Relaxed structures from a DFT study of interstitial C at the threading edge (a-type) dislocation in AlN (P63mc)

They can include metastable forms and reference structures, such as a clean host or a free molecule. Learned potentials proposed many of the starting structures, and made any amorphous part.

The defect in the dipole's cell (Al340CN340, charge +2), relaxed in r2SCAN:
681
Lattice="26.4386 0 -0.0002 1.6211 26.9622 -0.0001 0 0 9.9566" pbc="T T T"
Al 20.858 19.022 0.018
Al 18.029 19.328 0.013
Al 26.354 19.301 0.012
Al 15.063 19.519 0.006
Al 16.912 22.118 0.022
Al 27.504 22.099 0.011
Al 13.727 22.266 0.002
Al 18.777 24.626 0.012
Al 15.466 24.834 0.002
Al 23.486 18.901 0.074
Al 20.177 21.868 0.069
Al 24.411 22.001 0.219
N 8.981 9.053 1.818
N 22.186 16.229 1.837
N 22.195 0.148 1.909
N 18.92 0.179 1.909
N 15.611 0.34 1.909
N 25.511 0.282 1.899
N 2.39 0.441 1.898
N 12.287 0.548 1.907
N 5.706 0.604 1.901
N 8.994 0.661 1.904
N 20.572 2.812 1.899
N 23.809 2.832 1.897
N 0.649 2.949 1.896
N 17.33 2.887 1.902
N 3.965 3.115 1.898
N 14.034 3.056 1.903
N 7.326 3.311 1.902
N 10.679 3.283 1.904
N 19.013 5.509 1.894
N 22.19 5.479 1.891
N 25.378 5.529 1.892
N 15.81 5.621 1.899
N 2.168 5.66 1.896
N 12.531 5.833 1.906
N 5.466 5.876 1.904
N 8.986 6.241 1.931
N 20.661 8.185 1.882
N 23.723 8.191 1.881
N 17.618 8.272 1.883
N 26.774 8.291 1.881
N 14.627 8.447 1.88
N 3.332 8.479 1.877
N 11.751 8.725 1.856
N 6.204 8.762 1.852
N 19.21 10.947 1.876
N 22.191 10.888 1.873
N 25.173 10.958 1.872
N 1.676 11.144 1.874
N 16.269 11.123 1.878
N 4.583 11.381 1.868
N 13.368 11.359 1.872
N 7.483 11.618 1.854
N 10.478 11.609 1.855
N 20.714 13.606 1.867
N 23.665 13.612 1.863
N 17.798 13.794 1.878
N 26.576 13.817 1.872
N 3.052 14.034 1.873
N 14.894 14.026 1.879
N 5.983 14.236 1.868
N 11.971 14.23 1.871
N 8.979 14.303 1.867
N 19.307 16.439 1.879
N 25.051 16.479 1.865
N 1.525 16.692 1.876
N 16.417 16.7 1.888
N 4.469 16.88 1.876
N 13.478 16.884 1.882
N 7.468 16.979 1.875
N 10.486 16.98 1.877
N 20.844 19.021 1.892
N 23.457 19.134 1.859
N 26.355 19.325 1.873
N 18.027 19.352 1.897
N 2.877 19.516 1.885
N 15.065 19.534 1.893
N 5.913 19.631 1.883
N 12.039 19.641 1.887
N 8.978 19.674 1.884
N 16.948 22.096 1.926
N 27.489 22.082 1.899
N 4.222 22.224 1.894
N 7.398 22.314 1.893
N 10.565 22.326 1.895
N 13.739 22.254 1.904
N 22.169 24.43 1.911
N 18.811 24.576 1.927
N 25.588 24.602 1.885
N 2.452 24.744 1.901
N 15.483 24.801 1.912
N 5.732 24.893 1.898
N 12.218 24.941 1.904
N 8.981 24.971 1.899
N 20.285 21.821 1.988
N 24.283 21.948 2.067
Al 21.803 20.558 2.364
Al 23.932 23.809 2.427
Al 18.935 2.001 2.481
Al 22.191 1.974 2.478
Al 25.476 2.082 2.479
Al 2.344 2.236 2.478
Al 15.647 2.152 2.481
Al 5.676 2.41 2.478
Al 12.32 2.359 2.481
Al 8.997 2.478 2.479
Al 20.593 4.619 2.478
Al 23.793 4.638 2.477
Al 0.584 4.744 2.478
Al 17.386 4.692 2.48
Al 3.859 4.905 2.479
Al 14.131 4.854 2.482
Al 7.228 5.106 2.497
Al 10.787 5.075 2.503
Al 19.108 7.308 2.48
Al 22.192 7.277 2.478
Al 25.281 7.326 2.478
Al 16.053 7.418 2.483
Al 1.908 7.451 2.48
Al 4.901 7.639 2.482
Al 13.06 7.604 2.484
Al 7.716 7.94 2.491
Al 10.226 7.912 2.488
Al 20.683 9.973 2.478
Al 23.701 9.979 2.476
Al 17.685 10.065 2.479
Al 26.701 10.083 2.476
Al 14.737 10.246 2.478
Al 3.214 10.274 2.475
Al 6.114 10.531 2.471
Al 11.838 10.503 2.472
Al 8.978 10.751 2.469
Al 19.205 12.723 2.478
Al 22.19 12.659 2.474
Al 25.174 12.733 2.474
Al 1.665 12.935 2.473
Al 16.274 12.914 2.478
Al 13.368 13.146 2.476
Al 4.581 13.162 2.473
Al 7.498 13.365 2.475
Al 10.458 13.358 2.476
Al 20.693 15.357 2.477
Al 23.678 15.363 2.47
Al 17.783 15.575 2.481
Al 26.579 15.599 2.475
Al 3.059 15.817 2.475
Al 14.886 15.816 2.481
Al 5.998 16.005 2.477
Al 11.955 16.002 2.48
Al 8.978 16.069 2.477
Al 22.183 17.929 2.476
Al 19.338 18.203 2.488
Al 24.979 18.258 2.47
Al 1.464 18.47 2.483
Al 16.477 18.491 2.49
Al 4.435 18.659 2.478
Al 13.516 18.666 2.484
Al 7.46 18.756 2.478
Al 10.499 18.758 2.479
Al 18.479 21.097 2.475
Al 26.023 21.068 2.454
Al 2.697 21.291 2.485
Al 15.276 21.31 2.483
Al 5.841 21.412 2.477
Al 12.124 21.424 2.48
Al 8.984 21.458 2.478
Al 20.438 23.652 2.49
Al 17.076 23.89 2.49
Al 27.296 23.867 2.483
Al 4.138 24.012 2.478
Al 13.808 24.046 2.484
Al 7.376 24.104 2.478
Al 10.589 24.118 2.48
Al 22.162 26.279 2.486
Al 18.848 26.404 2.481
Al 25.517 26.393 2.488
Al 2.396 26.538 2.479
Al 15.523 26.607 2.483
Al 5.704 26.689 2.477
Al 12.237 26.745 2.48
Al 8.981 26.772 2.478
Al 23.999 21.795 4.067
N 22.392 20.674 4.219
N 7.686 7.843 4.341
N 10.26 7.823 4.342
N 8.977 10.721 4.326
N 7.504 13.347 4.35
N 23.686 15.352 4.348
N 22.193 17.906 4.343
N 24.973 18.231 4.347
N 18.939 2.007 4.394
N 22.192 1.974 4.39
N 25.467 2.082 4.388
N 15.647 2.176 4.392
N 2.338 2.256 4.387
N 5.676 2.433 4.392
N 12.317 2.383 4.396
N 8.996 2.499 4.394
N 20.596 4.624 4.383
N 23.792 4.644 4.381
N 17.393 4.701 4.385
N 0.575 4.753 4.381
N 3.849 4.923 4.385
N 14.137 4.872 4.389
N 7.236 5.133 4.394
N 10.768 5.108 4.394
N 19.115 7.304 4.373
N 22.193 7.276 4.372
N 25.275 7.324 4.37
N 1.891 7.442 4.367
N 16.069 7.407 4.371
N 4.867 7.613 4.36
N 13.092 7.578 4.364
N 20.682 9.967 4.366
N 23.703 9.974 4.364
N 17.682 10.053 4.368
N 26.705 10.071 4.364
N 14.734 10.227 4.367
N 3.216 10.256 4.362
N 6.116 10.503 4.351
N 11.834 10.476 4.354
N 19.197 12.714 4.364
N 22.19 12.654 4.36
N 25.184 12.723 4.359
N 1.675 12.92 4.362
N 16.264 12.899 4.368
N 4.591 13.145 4.359
N 13.356 13.126 4.364
N 10.45 13.338 4.351
N 20.691 15.35 4.357
N 17.78 15.568 4.369
N 26.582 15.587 4.361
N 3.06 15.808 4.364
N 14.88 15.8 4.372
N 6.001 15.994 4.361
N 11.949 15.988 4.365
N 8.977 16.06 4.361
N 19.362 18.212 4.368
N 1.433 18.474 4.371
N 16.494 18.48 4.384
N 4.421 18.656 4.371
N 13.522 18.658 4.378
N 7.455 18.754 4.371
N 10.499 18.754 4.373
N 18.487 21.111 4.406
N 25.829 21.076 4.35
N 2.629 21.296 4.394
N 15.288 21.313 4.395
N 5.82 21.42 4.383
N 12.13 21.429 4.386
N 8.98 21.465 4.382
N 20.422 23.694 4.419
N 23.869 23.653 4.353
N 17.083 23.909 4.409
N 27.251 23.857 4.396
N 4.119 24.024 4.389
N 7.37 24.119 4.387
N 10.59 24.131 4.389
N 13.814 24.06 4.396
N 22.168 26.255 4.411
N 18.845 26.437 4.397
N 25.489 26.35 4.404
N 2.382 26.548 4.39
N 15.524 26.63 4.398
N 5.7 26.71 4.389
N 8.98 26.791 4.39
N 12.237 26.764 4.393
Al 23.448 19.118 4.84
Al 12.539 5.844 4.941
Al 5.452 5.885 4.938
Al 8.979 6.3 4.861
Al 8.979 8.994 4.94
Al 18.914 0.21 4.975
Al 22.194 0.177 4.967
Al 25.507 0.293 4.968
Al 15.593 0.388 4.973
Al 2.393 0.47 4.966
Al 5.708 0.63 4.965
Al 12.277 0.58 4.969
Al 8.991 0.685 4.965
Al 20.573 2.835 4.967
Al 17.326 2.914 4.967
Al 23.812 2.856 4.964
Al 0.649 2.972 4.963
Al 3.965 3.143 4.961
Al 14.027 3.089 4.964
Al 7.326 3.338 4.955
Al 10.674 3.315 4.957
Al 19.016 5.521 4.963
Al 22.191 5.491 4.963
Al 25.375 5.542 4.96
Al 15.818 5.633 4.959
Al 2.158 5.672 4.955
Al 20.661 8.182 4.965
Al 23.723 8.188 4.963
Al 17.619 8.264 4.966
Al 26.772 8.283 4.962
Al 14.632 8.431 4.965
Al 3.326 8.462 4.962
Al 6.209 8.724 4.953
Al 11.746 8.69 4.955
Al 19.202 10.931 4.968
Al 22.191 10.874 4.966
Al 25.181 10.94 4.964
Al 1.689 11.121 4.962
Al 16.257 11.101 4.967
Al 13.353 11.332 4.963
Al 4.598 11.355 4.961
Al 7.495 11.587 4.958
Al 10.465 11.577 4.959
Al 20.705 13.584 4.969
Al 23.673 13.587 4.965
Al 17.781 13.77 4.969
Al 26.593 13.787 4.961
Al 3.072 14.008 4.963
Al 14.873 13.998 4.968
Al 5.999 14.212 4.963
Al 11.954 14.205 4.965
Al 8.979 14.284 4.962
Al 22.19 16.195 4.975
Al 19.299 16.411 4.974
Al 25.057 16.44 4.952
Al 1.537 16.67 4.966
Al 16.4 16.671 4.976
Al 4.483 16.861 4.968
Al 13.464 16.862 4.973
Al 7.474 16.965 4.966
Al 10.481 16.965 4.968
Al 20.888 18.971 4.98
Al 18.031 19.326 5
Al 26.321 19.32 4.966
Al 2.871 19.502 4.974
Al 15.064 19.517 4.984
Al 5.914 19.625 4.97
Al 12.037 19.633 4.975
Al 8.978 19.67 4.97
Al 20.017 22.003 5.038
Al 16.898 22.122 4.986
Al 27.406 22.075 4.968
Al 4.209 22.235 4.972
Al 7.395 22.324 4.97
Al 10.562 22.335 4.972
Al 13.727 22.265 4.977
Al 22.171 24.431 4.984
Al 25.53 24.54 4.974
Al 18.761 24.663 4.986
Al 2.448 24.763 4.97
Al 15.463 24.837 4.979
Al 5.735 24.915 4.969
Al 8.981 24.99 4.969
Al 12.21 24.963 4.972
N 11.751 8.726 6.834
N 6.204 8.761 6.83
N 8.98 9.053 6.796
N 4.583 11.38 6.846
N 13.369 11.359 6.85
N 7.483 11.618 6.832
N 10.479 11.608 6.834
N 20.722 13.631 6.847
N 23.662 13.632 6.843
N 26.574 13.82 6.849
N 5.983 14.235 6.846
N 11.972 14.23 6.849
N 8.98 14.303 6.845
N 22.203 16.303 6.833
N 25.05 16.496 6.84
N 20.85 19.096 6.816
N 23.592 19.285 6.792
N 22.188 0.133 6.882
N 18.925 0.16 6.892
N 25.491 0.246 6.879
N 15.606 0.347 6.887
N 2.385 0.434 6.877
N 5.704 0.603 6.879
N 12.284 0.552 6.884
N 8.993 0.662 6.882
N 20.574 2.807 6.877
N 23.806 2.825 6.876
N 0.642 2.938 6.875
N 17.333 2.882 6.881
N 3.963 3.113 6.876
N 14.033 3.058 6.881
N 7.325 3.311 6.88
N 10.678 3.284 6.882
N 19.014 5.508 6.872
N 22.19 5.478 6.87
N 25.376 5.527 6.87
N 15.812 5.621 6.877
N 2.165 5.657 6.874
N 12.531 5.834 6.884
N 5.465 5.875 6.882
N 8.986 6.241 6.909
N 20.662 8.188 6.861
N 23.722 8.193 6.86
N 17.619 8.274 6.862
N 26.772 8.291 6.859
N 14.628 8.448 6.859
N 3.331 8.478 6.855
N 22.191 10.896 6.852
N 19.214 10.955 6.855
N 25.171 10.963 6.851
N 1.675 11.145 6.852
N 16.271 11.125 6.856
N 17.802 13.802 6.856
N 3.053 14.032 6.851
N 14.895 14.026 6.857
N 19.314 16.459 6.851
N 1.529 16.69 6.854
N 16.419 16.701 6.865
N 4.472 16.879 6.854
N 13.479 16.883 6.86
N 7.47 16.978 6.853
N 10.486 16.979 6.855
N 26.403 19.334 6.855
N 18.019 19.363 6.88
N 2.896 19.514 6.86
N 15.061 19.535 6.871
N 5.919 19.631 6.86
N 12.038 19.641 6.865
N 8.98 19.675 6.862
N 20.067 21.904 6.893
N 16.893 22.113 6.886
N 27.461 22.06 6.876
N 4.221 22.224 6.87
N 7.396 22.315 6.87
N 10.561 22.327 6.873
N 13.724 22.258 6.879
N 22.177 24.345 6.92
N 25.511 24.475 6.897
N 18.782 24.605 6.899
N 2.441 24.731 6.877
N 15.471 24.811 6.888
N 5.73 24.891 6.876
N 12.213 24.944 6.881
N 8.979 24.971 6.877
C 23.294 20.697 7.049
N 24.231 21.618 7.113
Al 6.114 10.531 7.449
Al 8.978 10.751 7.448
Al 26.582 15.598 7.446
Al 22.212 18.039 7.424
Al 25.058 18.254 7.435
Al 2.696 21.287 7.445
Al 25.484 26.332 7.44
Al 18.941 1.992 7.459
Al 22.191 1.962 7.456
Al 25.466 2.061 7.453
Al 2.34 2.231 7.455
Al 15.646 2.156 7.461
Al 5.675 2.409 7.455
Al 12.319 2.361 7.459
Al 8.996 2.479 7.457
Al 20.594 4.616 7.456
Al 23.792 4.633 7.455
Al 0.58 4.737 7.455
Al 17.388 4.69 7.458
Al 3.857 4.903 7.457
Al 14.131 4.855 7.46
Al 7.227 5.106 7.475
Al 10.786 5.076 7.482
Al 19.11 7.308 7.458
Al 22.192 7.277 7.456
Al 25.28 7.325 7.456
Al 1.907 7.449 7.458
Al 16.054 7.418 7.461
Al 4.901 7.638 7.46
Al 13.061 7.605 7.462
Al 7.716 7.939 7.469
Al 10.227 7.912 7.466
Al 20.684 9.977 7.456
Al 23.7 9.982 7.455
Al 17.688 10.069 7.457
Al 26.7 10.084 7.454
Al 14.738 10.247 7.456
Al 3.213 10.273 7.452
Al 11.838 10.504 7.45
Al 19.212 12.735 7.456
Al 22.191 12.668 7.453
Al 25.17 12.74 7.451
Al 1.664 12.935 7.45
Al 16.278 12.917 7.456
Al 13.369 13.146 7.454
Al 4.581 13.161 7.451
Al 7.498 13.364 7.453
Al 10.459 13.357 7.454
Al 20.707 15.39 7.455
Al 23.677 15.386 7.452
Al 17.79 15.582 7.461
Al 3.063 15.814 7.453
Al 14.888 15.816 7.46
Al 6 16.004 7.455
Al 11.956 16.001 7.458
Al 8.979 16.069 7.456
Al 19.347 18.222 7.466
Al 1.497 18.466 7.457
Al 16.471 18.489 7.472
Al 4.447 18.658 7.456
Al 13.513 18.666 7.463
Al 7.463 18.756 7.456
Al 10.499 18.758 7.458
Al 26.031 21.045 7.487
Al 18.364 21.12 7.496
Al 15.248 21.313 7.468
Al 5.841 21.412 7.453
Al 12.117 21.425 7.46
Al 8.982 21.458 7.456
Al 23.896 23.557 7.484
Al 20.381 23.688 7.494
Al 27.287 23.842 7.45
Al 17.054 23.901 7.472
Al 4.135 24.01 7.453
Al 13.801 24.049 7.463
Al 7.375 24.104 7.455
Al 10.586 24.119 7.458
Al 22.178 26.241 7.458
Al 18.839 26.416 7.47
Al 2.388 26.526 7.453
Al 15.518 26.613 7.463
Al 5.702 26.688 7.454
Al 12.235 26.747 7.458
Al 8.98 26.773 7.456
Al 21.365 20.744 7.558
N 22.193 7.277 9.35
N 25.275 7.325 9.348
N 1.891 7.443 9.345
N 16.069 7.407 9.349
N 4.867 7.613 9.339
N 13.092 7.578 9.342
N 7.686 7.843 9.319
N 10.26 7.823 9.32
N 20.682 9.968 9.344
N 23.702 9.975 9.342
N 17.683 10.053 9.345
N 26.704 10.072 9.341
N 14.734 10.227 9.344
N 3.217 10.256 9.34
N 6.117 10.503 9.329
N 11.835 10.475 9.332
N 8.977 10.721 9.304
N 19.198 12.715 9.34
N 22.19 12.657 9.337
N 25.183 12.725 9.336
N 1.677 12.918 9.34
N 16.264 12.897 9.345
N 4.593 13.144 9.337
N 13.356 13.126 9.342
N 7.505 13.346 9.328
N 10.45 13.338 9.329
N 20.688 15.355 9.328
N 23.688 15.359 9.325
N 17.778 15.564 9.347
N 26.593 15.581 9.333
N 3.066 15.804 9.342
N 6.004 15.993 9.339
N 11.949 15.988 9.343
N 8.978 16.059 9.339
N 22.184 17.941 9.274
N 19.355 18.198 9.341
N 25.001 18.227 9.309
N 1.452 18.469 9.348
N 7.458 18.753 9.349
N 18.939 2.005 9.37
N 22.191 1.978 9.368
N 25.471 2.095 9.361
N 15.648 2.171 9.372
N 2.34 2.26 9.364
N 5.677 2.434 9.37
N 12.317 2.382 9.374
N 8.996 2.499 9.372
N 20.595 4.624 9.36
N 23.791 4.646 9.359
N 17.393 4.7 9.363
N 0.577 4.758 9.358
N 3.85 4.924 9.363
N 14.137 4.871 9.367
N 7.236 5.134 9.372
N 10.769 5.108 9.373
N 19.115 7.304 9.35
N 14.879 15.799 9.35
N 16.487 18.477 9.362
N 4.43 18.654 9.35
N 13.52 18.658 9.356
N 10.5 18.754 9.351
N 21.515 20.691 9.434
N 18.45 21.125 9.412
N 25.912 21.1 9.432
N 2.664 21.294 9.359
N 15.282 21.317 9.38
N 5.83 21.419 9.359
N 12.129 21.43 9.366
N 8.982 21.465 9.36
N 23.922 23.619 9.423
N 20.414 23.669 9.411
N 17.077 23.908 9.388
N 27.281 23.867 9.368
N 4.127 24.027 9.366
N 7.373 24.12 9.365
N 10.59 24.132 9.367
N 13.812 24.061 9.375
N 22.176 26.254 9.375
N 18.847 26.421 9.384
N 25.497 26.387 9.352
N 2.387 26.558 9.365
N 15.523 26.629 9.377
N 5.702 26.712 9.367
N 8.981 26.792 9.368
N 12.237 26.765 9.372
Al 8.979 6.3 9.839
Al 18.913 0.208 9.947
Al 22.196 0.184 9.945
Al 25.518 0.316 9.941
Al 2.398 0.477 9.944
Al 5.71 0.632 9.943
Al 12.278 0.579 9.948
Al 8.992 0.685 9.944
Al 20.572 2.837 9.944
Al 17.326 2.913 9.944
Al 23.813 2.86 9.941
Al 0.652 2.979 9.939
Al 3.967 3.146 9.939
Al 14.028 3.087 9.942
Al 7.326 3.339 9.934
Al 10.674 3.314 9.935
Al 19.016 5.521 9.941
Al 22.191 5.492 9.94
Al 25.376 5.543 9.937
Al 15.818 5.633 9.937
Al 2.159 5.674 9.933
Al 12.54 5.843 9.92
Al 5.453 5.886 9.916
Al 20.661 8.182 9.943
Al 23.723 8.188 9.941
Al 17.619 8.264 9.944
Al 26.772 8.284 9.94
Al 14.632 8.431 9.943
Al 3.327 8.462 9.94
Al 6.21 8.724 9.932
Al 11.746 8.69 9.933
Al 8.98 8.994 9.918
Al 19.202 10.931 9.945
Al 22.19 10.875 9.944
Al 25.181 10.94 9.942
Al 1.69 11.12 9.94
Al 16.257 11.1 9.944
Al 13.354 11.332 9.941
Al 4.599 11.354 9.939
Al 7.495 11.586 9.937
Al 10.465 11.577 9.937
Al 20.704 13.587 9.945
Al 23.672 13.588 9.943
Al 17.78 13.769 9.947
Al 26.597 13.781 9.941
Al 3.074 14.006 9.942
Al 14.873 13.997 9.946
Al 6.001 14.211 9.941
Al 11.955 14.205 9.944
Al 8.98 14.283 9.94
Al 22.182 16.208 9.932
Al 25.076 16.414 9.942
Al 1.546 16.664 9.947
Al 4.487 16.859 9.947
Al 7.476 16.964 9.945
Al 10.482 16.965 9.947
Al 5.919 19.625 9.95
Al 8.98 19.671 9.949
Al 7.401 22.325 9.949
Al 25.605 24.629 9.939
Al 5.74 24.919 9.948
Al 8.982 24.991 9.947
Al 15.596 0.38 9.952
Al 19.294 16.415 9.953
Al 16.4 16.67 9.954
Al 13.465 16.862 9.951
Al 2.886 19.501 9.955
Al 12.038 19.634 9.954
Al 4.229 22.237 9.951
Al 10.563 22.336 9.951
Al 22.142 24.445 9.955
Al 2.468 24.779 9.951
Al 12.211 24.963 9.951
